Compound, Symmetry, Functional, Result
F2MnO3S, "Cc, #9", PBEsol+U+V (U and V by linear response), maximum local magnetic moment (PBEsol+U+V) 4.08 μ_B
IrPS, "Pca21, #29", DD-RSH-CAM with spin-orbit coupling, calculated band gap 2.29 eV